Computed values

compound  system  functional  remark  log₁₀[P/(mol m⁻¹ s⁻¹ Pa⁻¹)] (that cell, dilute gas, 25 °C)  log₁₀[P/(mol m⁻¹ s⁻¹ Pa⁻¹)] (that cell, dilute gas, 200 °C)  log₁₀[P/(mol m⁻¹ s⁻¹ Pa⁻¹)] (that cell, dilute gas, 400 °C)
glassy HfO₂  one Ne atom, at one cell's bottleneck, in a ring of 4 Hf and 4 O atoms, centred 1.37 Å from the nearest atom of the undisturbed glass, closest contact Ne to O 2.12 Å  transition-state theory on r²SCAN+rVV10  not checked against measurements; a learned potential made the glass; bonds of the glass change; uncertain by an order of magnitude or more; a real film may be far more permeable  -77.0  -53.8  -42.0